Computed values

fcc rhodium, substitutional Co impurity (Co_Rh) by RPBE (remark: the same calculation in PBEsol missed its lab check) -> elastic dipole P, with Pij = P δij (positive for expansion of the host) -3.2 eV
bare W(110) vs. amorphous Si₃N₄, NH₂ and NH densities 4.3 and 4.3 nm⁻², initial uptake of tetrakis(dimethylamido)hafnium after the inhibitor trimethoxy(propyl)silane (100 Pa; a full layer wherever it stays), under 10 Pa of precursor by transition-state theory on rev-vdW-DF2//r2SCAN+rVV10 (no better than guessing on published processes) (remark: this method missed its lab check on sticking probabilities; first steps on ideal surfaces, not a film's selectivity; one patch of a glass that a learned potential made; the slab has a lower form; this approach missed its lab check on selectivity) -> log10 uptake rate on W(110) minus log10 uptake rate on Si₃N₄ at 150 °C -15.3
4H-silicon carbide (P6₃mc, hexagonal), vacancy–N complex (Vac_Si–N_C), 4H polytype, charge -3, on the Si site with 4 C at 1.88 to 1.89 Å and the C site with 4 Si at 1.88 to 1.90 Å, atom: C with 3 Si at 1.77 to 1.78 Å, 2.1 Å from the defect by PBEsol ΔSCF on r2SCAN geometries (remark: such values missed their lab check) -> C 1s BE shift referenced to the same crystallographic site in the pristine host -2.87 eV, C 1s BE shift referenced to the mean over C sites in the pristine host -2.89 eV
Ge-O cleavage by aqueous acetic acid in a Ge(OH)₃-OGe(OH)₃ cluster representing GeO₂, 3 additional explicit H₂O, etchant at 1 mol L⁻¹, associative reaction path by ωB97M-V/C-PCM//B3LYP-D4 (remark: this method missed its lab check) -> Gibbs free energy change from the separated reactants to the product complex at 25 °C 32.2 kJ/mol
CHCHCHCHCHCHCCH adsorbed on θ-CuAl₂(001) with Al termination by optB88-vdW//rev-vdW-DF2 (remark: the same calculation in rev-vdW-DF2 missed its lab check) -> formation energy relative to CH₄(g) and H₂(g) 7.96 eV
β-Si3N4 (P63/m), P on N's site, charge +2, on the N site with 3 Si at 1.73 Å by r2SCAN meta-GGA (remark: such values missed their lab check; the frozen core may make Si's shifts 10 to 20% too large) -> ΔEB(Si 2p) relative to the perfect crystal (initial state, mean of 3 atoms 2.2 Å from the defect centre) 1.01 eV, ΔEB(Si 2p) relative to the perfect crystal (initial state, mean of 3 atoms 3.0 Å from the defect centre) 1.58 eV
single gas-phase pair of neutral Be and Ca atoms, lowest electronic state found, positive when Ca carries the partial positive charge by scalar-relativistic r2SCAN -> μ at 0.7 Å separation 3.66 D, μ at 0.8 Å separation 4.15 D, μ at 0.9 Å separation 4.63 D, μ at 1 Å separation 5.03 D, μ at 1.1 Å separation 5.26 D, μ at 1.2 Å separation 5.30 D
anatase titanium dioxide (I4₁/amd, tetragonal), vacancy–F complex (Vac_Ti–F_O), most favourable atomic arrangement for each defect charge by HSE06 hybrid DFT (remark: not checked against measurements) -> relaxation volume in charge state -3 with the Fermi level at the valence band maximum 3.4 Å³, relaxation volume of the defect with charge -3, electron chemical potential at the CBM 4.1 Å³, change in formation energy per unit tensile biaxial strain in the (001) plane for charge state -3 with the Fermi level at the valence band maximum -301 meV/%, strain sensitivity of the defect formation energy under [100] uniaxial tensile stress, signed minimum over orientations (q = -3, Fermi level at VBM) -125 meV/%, upper limit over orientations of the formation energy vs. tensile strain slope, uniaxial stress along [100], charge -3, Fermi energy at the valence band edge -113 meV/%
gas-phase reaction Nb(NtBu)(OEt)3 → Nb(NtBu)(OEt)2 + OEt by ωB97M-V//PBE0-D3(BJ) (remark: not checked against measurements) -> bond dissociation enthalpy at 298 K 435.8 kJ/mol, reaction free energy at 298 K and 1 bar 375 kJ/mol, reaction free energy at 500 K and 1 bar 331 kJ/mol, reaction free energy at 700 K and 1 bar 287 kJ/mol
gas-phase reaction Ti(OMe)3(OEt) → Ti(OH)(OMe)3 + C2H4 by transition-state theory on r2SCAN-D4//PBE0-D3(BJ) (remark: not checked against measurements) -> base-10 logarithm of the high-pressure limiting rate constant (in s⁻¹) at 200 °C -13.8, base-10 logarithm of the high-pressure limiting rate constant (in s⁻¹) at 300 °C -8.9, base-10 logarithm of the high-pressure limiting rate constant (in s⁻¹) at 400 °C -5.5
N_2O≡Si dangling bond near the Si(001)/Si₄O₅N₂ interface, 4.1 Å into the amorphous Si4O5N2 from interface 1, total charge 0, reaction: Si-H + HF → Si-F + H2 by r2SCAN+rVV10 (remark: one path at one site in one model; an end point may not be fully relaxed; more than one step, with one saddle converged; not checked against measurements) -> forward activation energy 1.06 eV
reaction Zn(dmap)* → Zn* + dmap* on Ni(111), dmap: 1-dimethylamino-2-propoxide by RPBE//rev-vdW-DF2 (remark: this method puts whole depositions too far uphill) -> energy change of the surface reaction, each species adsorbed on its own 0.23 eV
c-silicon, Cu–Al complex (Cuᵢ–Al_Si), most favourable atomic arrangement for each defect charge by r2SCAN meta-GGA -> lowest eigenvalue of the elastic dipole tensor in charge state 0 (positive for lattice expansion) 4.8 eV, intermediate eigenvalue of the elastic dipole tensor in charge state 0 (positive for lattice expansion) 4.8 eV, highest principal component of the elastic dipole tensor, P_max (charge state 0, positive for expansion of the host) 7.5 eV
amorphous phase of InGaZnO₄ (3 K/ps quench), Zn atom (bonded to 4 O; 2.65 Å from the defect) at interstitial H (charge +1; as a hydroxyl; nearest metals Ga at 2.5 Å, Zn at 2.7 Å, Zn at 2.7 Å, In at 2.8 Å and Zn at 2.8 Å) by r2SCAN meta-GGA (remark: not checked against measurements; a learned potential made the glass; without the cell's charged background, about 0.2 eV higher per unit of positive charge; with the core hole its sign may differ) -> initial-state ΔBE(Zn 1s) vs. the Zn mean in the defect-free film 0.18 eV, Zn 1s binding energy shift without final-state effects, relative to the same atom in the absence of the defect 0.21 eV
thermal ALD of CoAl on Al/Co-terminated CoAl(110) from Co(EtCp)2, then Al(CH3CH(CH2)CH3)3, doses: 10 Pa for 2 s then 100 Pa for 10 s, with 5 s purges by a mean-field microkinetic model on optB88-vdW//rev-vdW-DF2 (worse than guessing on published processes) (remark: this model missed its lab check; the model has no sink for the precursor's carbon, so any that stays limits growth; no growth of CoAl, with solid C favoured; that may be false, as this functional puts deposition too far uphill) -> net areal density of Al atoms added per cycle at 100 °C 0.00 atoms/nm², net areal density of Co atoms added per cycle at 100 °C 0.00 atoms/nm², net areal density of Al atoms added per cycle at 200 °C 0.00 atoms/nm², net areal density of Co atoms added per cycle at 200 °C 0.00 atoms/nm², net areal density of Al atoms added per cycle at 300 °C 0.00 atoms/nm², net areal density of Co atoms added per cycle at 300 °C 0.00 atoms/nm²
hydroxylated m-ZrO₂(-111) surface (4.5 bridging OH/nm²), reaction C4H9O2* + H* → C4H10O2 at a full inhibitor layer of butanal (bound by butanal + H* → C4H9O*; 3.0 per nm²), cell footprint 1.33 nm² by r2SCAN+rVV10 (remark: the reference surface relaxed to a lower form) -> dTS(H–O) of the bond formed in the reaction 1.18 angstrom, dTS(O–H) of the bond cleaved in the reaction 1.36 angstrom, O-Zr interatomic distance at the TS geometry (shorter of two bonds broken in the reaction) 2.43 angstrom, oxygen–zirconium distance in the transition state for the longer of the two such bonds broken in the reaction 2.46 angstrom, lower bound on ν_imag of the transition state 1019 1/cm, Ea(with ZPE) − Ea(without ZPE) -0.09 eV
fluorine-passivated β-Ga₂O₃(010) with 11.6 fluorine atoms per nm², top Ga atom (originally bonded to 3 F and 2 O) carrying 3 Me2amd (the surface has 3 F fewer; Me2amd = N,N'-dimethylacetamidinate), simulation cell with a 1.37 nm² cross-section parallel to the surface by r2SCAN+rVV10 (remark: a state is an ion pair, not a neutral adsorbed molecule; a state may be metastable; the surface is metastable, as it has a lower form) -> Bader net atomic charge (NAC) of Ga 1.78 e, sum of the Bader charges of the ligands -1.25 e, outward atomic displacement of Ga 2.82 angstrom, remaining surface coordination of the Ga atom, ligands excluded 0.0
gas-phase dissociative ionization e⁻ + Hdmamp → CH3C(CH2)(CH3)OH + NMe2⁺ + 2 e⁻, parent molecule: 1-dimethylamino-2-methyl-2-propanol by ωB97M-V//ωB97X-D3(BJ) (remark: a ground state's spin is unsure; the ion is taken intact, though it has a lower isomer) -> thermodynamic threshold (T = 0 K) 12.20 eV
α-cristobalite SiO2(101) with 2.4 OSiMe3 and 2.4 OH per nm², surface Si atom (bonded to O and 2 C, and to O of the adsorbate; 1.4 Å below the adsorbate-free surface's top heavy atom) beside reacted acetic acid (turned into C3H7O2 (with CH3 from the slab, on Si)), coverage 0.61 per nm² by HSE06 ΔSCF on r2SCAN+rVV10 geometries (remark: its lab check passed, but had no case like this; one of several forms of this termination; other products may be lower) -> Si 2p3/2 BE (vs. E_vac of the adsorbate-free surface, one-point calibration to experiment) 106.55 eV, Si 2p3/2 core-level shift with respect to the substrate line -1.32 eV
a-Al₂O₃ slab with 7.2 surface OH per nm², reaction [C2H3O2]* + Mo(MeCp)(CO)2(NO) → [C2H3O2]Mo(MeCp)(CO)(NO)* + CO (Mo(MeCp)(CO)2(NO) = dicarbonyl(methylcyclopentadienyl)(nitrosyl)molybdenum) at a full inhibitor layer of acetic acid (bound by AcOH + OH* → C2H3O2* + H2O; 5.4 per nm²), less one molecule per cell,, cell footprint 1.11 nm² by r2SCAN+rVV10 (remark: an unconfirmed saddle; one patch of a glass that a learned potential made; the reference layer relaxed to a lower form; the slab has a lower form) -> interatomic distance between the reacting molybdenum and oxygen atoms at the transition state 2.44 angstrom, interatomic distance between the reacting molybdenum and carbon atoms at the transition state 2.46 angstrom
amorphous WO₃ with 4.1 OH/nm² (model of the native oxide on W), methoxo(methyl)bis(methylcyclopentadienyl)hafnium adsorbed, at a gas pressure of 10 Pa, in a 1.46 nm² simulation cell by transition-state theory on r2SCAN+rVV10 (remark: not checked against measurements; one patch of a glass that a learned potential made) -> log₁₀ of the equilibrium fractional surface coverage of the undissociated molecule at 250 °C, reactions excluded -4.9
otherwise H-saturated Ge(001)(2×1), reaction PH3(g) → PH2* + H* (dissociative adsorption) at the two atoms of one dimer (bare Ge and bare Ge), cell cross-section 2.56 nm² parallel to the surface by transition-state theory on HSE06-D3(BJ)//r2SCAN+rVV10 (remark: r2SCAN+rVV10 missed its lab check on barriers) -> log10(rate/s⁻¹) per free site from the gas at 1 Torr, 300 °C 3.9, log10(rate/s⁻¹) per free site from the gas at 1 Torr, 400 °C 3.7, log10(rate/s⁻¹) per free site from the gas at 1 Torr, 500 °C 3.5, log k (base 10, s⁻¹) referenced to the adsorbed state, T = 300 °C 5.4, log k (base 10, s⁻¹) referenced to the adsorbed state, T = 400 °C 6.4, log k (base 10, s⁻¹) referenced to the adsorbed state, T = 500 °C 7.1
nickel disilicide (NiSi₂) (Fm-3m, cubic), W interstitial (Wᵢ) by DFT (PBEsol) (remark: not checked against measurements; the real crystal may never be dilute in its defects) -> formation energy relative to the most stable W site in the extreme Ni-rich limit, where a native defect has zero formation energy 0.00 eV, formation energy relative to the most stable W site in the extreme Si-rich limit, where a native defect has zero formation energy 1.01 eV, formation energy relative to the most stable W site, at the midpoint of the chemical potential range 0.30 eV
Ru(0001), with a full layer of H in fcc hollows, N atom (bonded to H, 2 C and Hf) of intact adsorbed Hf(NMe2)4, coverage 0.99 per nm² by r2SCAN ΔSCF on r2SCAN+rVV10 geometries (remark: its lab check passed, but had no case like this; partly dissociated, with a bond stretched by over 18%; a bond of the surface opens) -> N 1s core-level binding energy relative to EF (calibrated against one experimental peak) 399.27 eV
gas-phase reaction HfCl4 + HOSiH2OSiH2OH → Hf(OSiH2OSiH2OH)Cl3 + HCl, second reactant: a molecular model of a pair of neighbouring silanols; surface modeled: silica by r2SCAN-D4//ωB97X-D3(BJ) (remark: not checked against measurements; the new group bends back onto the metal, which a surface may not allow) -> ΔrH(298 K) -50.0 kJ/mol
gaseous Sr(tfac)2, tfac: trifluoroacetylacetonato by PBE0-D3(BJ) -> interatomic distance between the central strontium atom and the oxygen atom of the ligand 2.382 angstrom, partial charge on the central Sr from IAO population analysis 1.85 e, atoms-in-molecules (AIM) charge of the central Sr atom 1.72 e
disilicon dinitride oxide (Si₂N₂O) (Cmc2₁, orthorhombic), vacancy–N complex (Vac_O–N_O), charge state 0, total spin 1/2, point group approx. Cs by HSE06 hybrid DFT -> total spin population on the N atoms 0.98 electrons, total spin population on the O atoms 0.01 electrons, total spin population on the Si atoms 0.01 electrons
(Y, Ta) co-doped monoclinic ZrO₂ (P21/c) with 6.25% Y and 6.25% Ta on the cation sites, fully relaxed, single Zr₂₈Y₂Ta₂O₆₄ SQS by r2SCAN+rVV10 (remark: not checked against measurements) -> mean electronic dielectric constant 4.88
aminated m-HfO₂(001) (3.8 μ-NH₂ nm⁻², 3.8 μ-OH nm⁻²), C atom (bonded to 3 H and C) of intact adsorbed EtSH, areal coverage of 0.95 per square nanometer by r2SCAN on r2SCAN+rVV10 geometries (remark: the surface is metastable, as it has a lower form) -> net Bader charge of the carbon atom in the ground state 0.02 e, final-state partial charge on C from Bader analysis, including the charge of the core hole -1.08 e, Bader electrons gained by the adsorbate upon core-hole creation (overestimates the charge transfer) 0.10
H interstitial near the interfaces of a HfO₂/SiO₂/Si(110) gate stack, 1.7 Å into the amorphous HfO2 from interface 3, the second interface of SiO2 with HfO2, bonded to 1 O at charge +1, bonded to 2 Hf at charge -1 by HSE06 hybrid DFT (remark: one site in one model; one charge is only metastable; this method missed its lab check; includes rebonding) -> mass-weighted atomic displacement on charge capture or emission, ΔQ (0/-1) 7.6 amu^½ Å
CuAl (C2/m, monoclinic), substitutional Ru impurity at the Cu site (Ru_Cu), Cu 2a site, β = 125° by DFT (PBEsol) (remark: not checked against measurements) -> formation energy relative to the most stable Ru site in the extreme Cu-rich limit, where a native defect has zero formation energy 0.42 eV, formation energy relative to the most stable Ru site in the extreme Al-rich limit, where a native defect has zero formation energy 0.42 eV, formation energy relative to the most stable Ru site, at the midpoint of the chemical potential range 0.42 eV
wurtzite AlN with Nd on 33.3% of the cation sites, stress-free, one quasi-random Al32Nd16N48 cell by r2SCAN meta-GGA -> static dielectric constant in the c-plane, strain-clamped 12.63, c-axis static dielectric constant, strain-clamped 15.35